r2SCAN+rVV10 predicts that orthorhombic NbB (001) deposited on fcc Cu (111) has a work of separation of 3.55 J/m², a shortest film–substrate distance of 2.14 Å and a Φ(NbB) − Φ(Cu) of -1.40 eV.

r2SCAN+rVV10 gives Cmc21 SrBi2Ta2O9(100) on Pnnm FeP2(101) a work of separation of 1.81 J/m², a shortest film–substrate distance of 1.65 Å and a dipole potential step across the interface of 0.938 eV.

r2SCAN+rVV10 predicts that P63/mmc Mg(0001) on Pm-3m ZrIr3(111) has a work of separation of 3.00 J/m², a shortest film–substrate distance of 2.54 Å and a Φ(Mg) − Φ(ZrIr3) of -0.900 eV.

r2SCAN+rVV10 gives P63mc ZnO(11-20) on P21/c Mg3P2O8(011) a work of separation of 0.771 J/m², a shortest film–substrate distance of 1.99 Å and a dipole potential step across the interface of -0.536 eV.

r2SCAN+rVV10 predicts that cubic GaP (110) deposited on tetragonal CuGaSe2 (110) has a work of separation of 1.56 J/m², a shortest film–substrate distance of 2.21 Å and a dipole potential step across the interface of 0.0133 eV.

r2SCAN+rVV10 predicts that rhombohedral RbLuS2 (10-14) deposited on tetragonal Ba4As2O (101) has a work of separation of 0.892 J/m², a shortest film–substrate distance of 2.09 Å and a dipole potential step across the interface of 1.57 eV.

r2SCAN+rVV10 gives hexagonal LiO (0001) deposited on scheelite-type CaWO4 (101) a work of separation of 1.20 J/m², a shortest film–substrate distance of 1.78 Å and a dipole potential step across the interface of -1.61 eV.

r2SCAN+rVV10 predicts that face-centered cubic Rh (100) deposited on tetragonal Sr3Ti2O7 (001) (remark: this method failed a lab check: work of separation) has a work of separation of 1.43 J/m².

r2SCAN+rVV10 predicts that cubic RuSi (100) deposited on cubic Si (111), lattice match 2 has a work of separation of 3.28 J/m², a shortest film–substrate distance of 2.30 Å and a dipole potential step across the interface of 0.128 eV.

r2SCAN+rVV10 predicts that tetragonal SrNb4O6 (001) deposited on zircon-type ZrSiO4 (110) (remark: this method failed a lab check: work of separation) has a work of separation of 0.797 J/m².

r2SCAN+rVV10 gives F-43m GaSb(110) on Pnma MoO3(100), fit 2 a work of separation of 0.440 J/m², a shortest film–substrate distance of 1.84 Å and a dipole potential step across the interface of -2.28 eV.

r2SCAN+rVV10 gives I4/mmm Ba2ZrS4(001) on P-4m2 AlInAs2(100) [zincblende (110)], fit 3 a work of separation of 0.526 J/m², a shortest film–substrate distance of 2.30 Å and a dipole potential step across the interface of -2.13 eV.

r2SCAN+rVV10 predicts that P63/mmc Ti2AlN(0001) on P4/nmm ZrSiSe(001) has a work of separation of 2.82 J/m², a shortest film–substrate distance of 2.52 Å and a Φ(Ti2AlN) − Φ(ZrSiSe) of -0.00651 eV.

r2SCAN+rVV10 predicts that hexagonal C (0001) deposited on cubic BeSe (110) (remark: this method failed a lab check: work of separation) has a work of separation of 0.251 J/m².

r2SCAN+rVV10 predicts that Pnnm CaCl2(010) on I-42d CuGaS2(110) has a work of separation of 0.412 J/m², a shortest film–substrate distance of 2.28 Å and a dipole potential step across the interface of -0.0691 eV.

r2SCAN+rVV10 gives body-centered cubic Li (100) deposited on tetragonal Hf3Te2 (001) a work of separation of 0.691 J/m², a shortest film–substrate distance of 2.58 Å and a Φ(Li) − Φ(Hf3Te2) of -0.995 eV.